Computed values

Hf2CoN (Cmcm, no. 63) was studied in r²SCAN, where its a-axis length equals 3.129 angstrom, its unit-cell parameter b equals 15.79 angstrom, its lattice constant c equals 4.465 angstrom, its crystal density equals 12.95 g/cm³, its avg. NN distance rNN equals 2.322 angstrom and its minimum distance from Co to its nearest neighbors equals 2.510 angstrom.
Within r2SCAN+rVV10, Hf2TiTe6 (C2/m, no. 12) is found to have an a-axis length of 15.10 angstrom, a unit-cell parameter b of 3.906 angstrom, a lattice constant c of 9.544 angstrom, a crystal density of 7.270 g/cm³, an avg. NN distance rNN of 2.826 angstrom and a β (conventional cell) of 108.2 deg.
Nb5Hf (C2/m, no. 12) (uniaxially strained by -0.5% along [100]) was studied in r²SCAN, where its a-axis length equals 10.33 angstrom, its unit-cell parameter b equals 3.353 angstrom, its lattice constant c equals 6.727 angstrom, its crystal density equals 9.540 g/cm³, its avg. NN distance rNN equals 2.811 angstrom and its minimum distance from Hf to its nearest neighbors equals 2.950 angstrom.
BaSrCdAs2 (Cmc2_1, no. 36) (-3% equibiaxial strain in (001)) was studied in HSE06, where its a-axis length equals 4.409 angstrom, its unit-cell parameter b equals 17.10 angstrom, its lattice constant c equals 7.895 angstrom, its crystal density equals 5.437 g/cm³, its avg. NN distance rNN equals 2.876 angstrom and its minimum distance from Sr to its nearest neighbors equals 3.050 angstrom.
Within r²SCAN, Ba2Ga2TaNbO10 (P-1, no. 2) (+1.2% equibiaxial strain in (001)) is found to have an a-axis length of 5.898 angstrom, a unit-cell parameter b of 6.006 angstrom, a lattice constant c of 7.535 angstrom, a crystal density of 6.060 g/cm³, an avg. NN distance rNN of 1.983 angstrom and a minimum distance from Nb to its nearest neighbors of 1.956 angstrom.
Within r²SCAN, PbSi3Ge4 (R3m, no. 160) (-2.25% equibiaxial strain in (0001)) is found to have an a-axis length of 3.948 angstrom, a lattice constant c of 40.62 angstrom, a crystal density of 5.289 g/cm³, an avg. NN distance rNN of 2.424 angstrom, a minimum distance from Si to its nearest neighbors of 2.369 angstrom and a maximum first-shell bond length around silicon of 2.414 angstrom.
YGaO2S (P4mm, no. 99) was studied in HSE06, where its a-axis length equals 3.718 angstrom, its lattice constant c equals 5.562 angstrom, its crystal density equals 4.808 g/cm³, its avg. NN distance rNN equals 2.089 angstrom and its average distance between Ga and its 4 nearest neighbours equals 1.979 angstrom.
Ba6SrCa2Zn3 (Cmm2, no. 35) (+1.5% equibiaxial strain in (001)) was studied in r²SCAN, where its a-axis length equals 5.772 angstrom, its unit-cell parameter b equals 17.36 angstrom, its lattice constant c equals 10.82 angstrom, its crystal density equals 3.640 g/cm³, its avg. NN distance rNN equals 3.528 angstrom and its minimum distance from Ca to its nearest neighbors equals 3.219 angstrom.
Within r²SCAN, In2Al2PAs3 (R3m, no. 160) is found to have an a-axis length of 4.128 angstrom, a lattice constant c of 40.54 angstrom, a crystal density of 4.490 g/cm³ and an avg. NN distance rNN of 2.494 angstrom.
Within r²SCAN, MnRu2Sn (P4/mmm) is found to have an a-axis length of 4.363 angstrom, a lattice constant c of 3.151 angstrom, a crystal density of 10.40 g/cm³, an avg. NN distance rNN of 2.691 angstrom and an average distance between Ru and its 14 nearest neighbours of 2.870 angstrom.
Within HSE06, Pb2MgSnTe4 (R3m, no. 160) is found to have an a-axis length of 4.482 angstrom, a lattice constant c of 43.97 angstrom, a crystal density of 6.955 g/cm³, an avg. NN distance rNN of 3.135 angstrom, a minimum distance from Te to its nearest neighbors of 3.009 angstrom and a maximum first-shell bond length around tellurium of 3.279 angstrom.
Within PBEsol, FeCo (Amm2) (remark: doubtful) is found to have an a-axis length of 3.887 angstrom, a unit-cell parameter b of 7.294 angstrom, a lattice constant c of 4.215 angstrom, a crystal density of 9.569 g/cm³ and an avg. NN distance rNN of 2.395 angstrom. When FeCo (wairauite, Pm-3m) is measured, the density is 8.2 g/cm³.
Within r²SCAN, SnSiC (P-3m1, no. 164) (uniaxially strained by -1.5% along [1-100]) is found to have an a-axis length of 3.616 angstrom, a lattice constant c of 9.291 angstrom, a crystal density of 4.969 g/cm³, an avg. NN distance rNN of 2.024 angstrom, a minimum distance from C to its nearest neighbors of 1.560 angstrom and a maximum first-shell bond length around carbon of 1.560 angstrom.
SrAl2Te4 (P4/nbm, no. 125) (-1% equibiaxial strain in (110)) was studied in r²SCAN, where its a-axis length equals 8.365 angstrom, its lattice constant c equals 6.671 angstrom, its crystal density equals 4.639 g/cm³, its avg. NN distance rNN equals 2.752 angstrom, its minimum distance from Sr to its nearest neighbors equals 3.503 angstrom and its maximum first-shell bond length around strontium equals 3.530 angstrom.
Zn2Cd4SeTe5 (P3m1) (-3% biaxial strain in the (0001) plane) was studied in HSE06, where its a-axis length equals 4.355 angstrom, its lattice constant c equals 22.55 angstrom, its crystal density equals 5.817 g/cm³, its avg. NN distance rNN equals 2.675 angstrom, its minimum distance from Cd to its nearest neighbors equals 2.667 angstrom and its maximum first-shell bond length around cadmium equals 2.825 angstrom.
La2MgZnN (P4/mmm, no. 123) was studied in PBEsol, where its a-axis length equals 5.097 angstrom, its lattice constant c equals 4.217 angstrom, its crystal density equals 5.783 g/cm³, its avg. NN distance rNN equals 2.524 angstrom, its minimum distance from Mg to its nearest neighbors equals 2.109 angstrom and its maximum first-shell bond length around magnesium equals 2.109 angstrom.